Computed values

ZnAl2O4 (I41/amd), on the lattice of ZnV2O4 by WC -> calculated smallest direct gap 3.396 eV
C7H5Br2NO2 (P-1, No. 2) by vdW-DF3-opt1 -> calculated smallest direct gap 2.731 eV
Cs2NaScCl6 double perovskite (Fm-3m), +2% biaxial strain in the (001) plane, other dimensions held by mBEEF -> calculated smallest direct gap 4.473 eV
C9H11NO3 (P1, No. 1), at 1 GPa by HSE06+D3(BJ) -> calculated smallest direct gap 4.596 eV
LaAlTeSe (Pm, No. 6), -2.25% uniaxial strain along [010], other dimensions held by HSE06 -> calculated smallest direct gap 1.194 eV, energy relative to the unstrained cell 4.423 meV/atom, uniaxial stress, positive in tension -2.355 GPa
GaAl3BP5 (R3m, No. 160), +0.5% biaxial strain in the (10-10) plane by HSE06 -> calculated smallest direct gap 1.824 eV
CsAuS2O8 (P-1, No. 2) by SOGGA11-X -> calculated smallest direct gap 6.008 eV
RbAlI4O12 (C2, No. 5) by r2SCAN -> calculated smallest direct gap 3.753 eV
SnPSe (Pnna, No. 52), -2% biaxial strain in the (001) plane by r2SCAN+rVV10 -> calculated smallest direct gap 1.776 eV
Ag2MgGeS4 (I-42m, No. 121), on the lattice of K2MgGeS4 by PBEsol+D3 -> calculated smallest direct gap 0.746 eV
Ba4SnGe3O12 (P1), -2% biaxial strain in the (001) plane by PBEsol -> calculated smallest direct gap 2.882 eV
Mg3ZnHg2S4Se2 (P1, No. 1) by AM05 -> calculated smallest direct gap 1.689 eV
C4H3BrN2 (P2_1/c, No. 14), at 4 GPa by rVV10 -> calculated smallest direct gap 2.962 eV
Ga2SSeTe (Pm) by LDA -> calculated smallest direct gap 0.347 eV
Te2SeSO8 (Cm, No. 8), -2.4% uniaxial strain along [100] by mBEEF -> calculated smallest direct gap 3.571 eV
B2AsBi (R3m, No. 160) by r2SCAN+SOC (remark: doubtful: the gap is so narrow that the bands may be crossed or inverted) -> calculated smallest direct gap 0.077 eV
PbZnTe2 (R3m), +2% biaxial strain in the (0001) plane by HSE06+D3 -> calculated smallest direct gap 1.130 eV, energy relative to the unstrained cell 5.254 meV/atom, mean in-plane stress, positive in tension 1.171 GPa
C8H32N4O16P4 (I-4, No. 82), at 4 GPa by r2SCAN+D3(BJ) -> calculated smallest direct gap 6.544 eV
Rb2Ag2HfTe4 (C2/m), +2% biaxial strain in the (001) plane by HSE06 -> calculated smallest direct gap 0.582 eV
BaPtP6 (C2/m) by PBEsol (remark: doubtful: the gap is so narrow that the bands may be crossed or inverted) -> calculated smallest direct gap 0.638 eV
Zr2Pt2S6TeSe (P1) by r2SCAN+D3(BJ) -> calculated smallest direct gap 0.802 eV
In3GaSe4 (indium gallium selenide) (R3m, No. 160) by GW (G0W0 from r2SCAN) -> calculated smallest direct gap 1.372 eV
stibnite (antimony(III) sulfide), -1.5% uniaxial strain along [001] by sX-LDA -> calculated smallest direct gap 1.546 eV; vs experimental value: unstrained Sb2S3 (Pnma): smallest direct gap 1.72 eV (single crystal, optical absorption)
Sr4GeSeBr2 (P2/m, No. 10) by r2SCAN -> calculated smallest direct gap 0.275 eV